We ran GGA-PBEsol on tetragonal LaCo2B2 (I4/mmm, #139) and found that its c-axis resistivity–mean free path product is 10.71 10⁻¹⁶ Ω m².

When hexagonal PtCu (P-6m2, #187) is calculated with r2SCAN meta-GGA, the c-axis resistivity–mean free path product is 13.66 10⁻¹⁶ Ω m².